With PBEsol, we obtain for Ge2 Hf1 O8 Ti1 (I-4) (-1.6% biaxial strain in the (001) plane) an onset of strong absorption (10 per μm) of 2.937 eV, a reflectance at 589 nm of 18.84 %, a refractive index at 589 nm of 2.534, an extinction coefficient at 589 nm of 0.000, a refractive index at 193 nm of 2.298 and an extinction coefficient at 193 nm of 1.270.
With PBEsol, we obtain for Ga1 O6 Sc3 (R3) an onset of strong absorption (10 per μm) of 4.589 eV, a reflectance at 589 nm of 15.16 %, a refractive index at 589 nm of 2.275, an extinction coefficient at 589 nm of 0.000, a refractive index at 193 nm of 2.387 and an extinction coefficient at 193 nm of 1.191.
Calculations on Li2CuPS4 (I-42m) with r2SCAN yield an onset of strong absorption (10 per μm) of 2.485 eV, a reflectance at 589 nm of 22.04 %, a refractive index at 589 nm of 2.770, an extinction coefficient at 589 nm of 0.004, a refractive index at 193 nm of 2.344 and an extinction coefficient at 193 nm of 1.094.
With r²SCAN+D3(BJ), we obtain for O3 Te1 (P-421c) an onset of strong absorption (10 per μm) of 2.055 eV, a reflectance at 589 nm of 19.69 %, a refractive index at 589 nm of 2.480, an extinction coefficient at 589 nm of 0.493, a refractive index at 193 nm of 2.023 and an extinction coefficient at 193 nm of 0.558.
Calculations on Ba3 Se4 Zn1 (R-3c) with GW (G₀W₀@HSE06) yield an onset of strong absorption (10 per μm) of 3.885 eV, a reflectance at 589 nm of 15.34 %, a refractive index at 589 nm of 2.288, an extinction coefficient at 589 nm of 0.000, a refractive index at 193 nm of 2.796 and an extinction coefficient at 193 nm of 1.493.
Calculations on Ba1 Cu1 F6 Ni1 (C2) with r2SCAN yield an onset of strong absorption (10 per μm) of 5.950 eV, a reflectance at 589 nm of 4.289 %, a refractive index at 589 nm of 1.522, an extinction coefficient at 589 nm of 0.000, a refractive index at 193 nm of 1.595 and an extinction coefficient at 193 nm of 0.328.
Calculations on H6 Ir1 Rb3 (Fm-3m) (at 3 GPa) with HSEsol yield an onset of strong absorption (10 per μm) of 5.795 eV, a reflectance at 589 nm of 9.259 %, a refractive index at 589 nm of 1.875, an extinction coefficient at 589 nm of 0.000, a refractive index at 193 nm of 2.997 and an extinction coefficient at 193 nm of 1.144.
With HSE06+D3(BJ), we obtain for Pd2SnS6 (C2/m) (on the lattice of Pd2GeS6) an onset of strong absorption (10 per μm) of 1.869 eV, a reflectance at 589 nm of 49.08 %, a refractive index at 589 nm of 5.255, an extinction coefficient at 589 nm of 1.468, a refractive index at 193 nm of 1.615 and an extinction coefficient at 193 nm of 1.435.